DFT results

compound; space group; case; functional; remark; near-Fermi-level density of states (DOS, window half-width ≈ 0.2 eV) [states/eV per atom]
WCrGe2Si2; Amm2; +1% biaxial strain in the (001) plane; DFT-PBE; doubtful; 0.172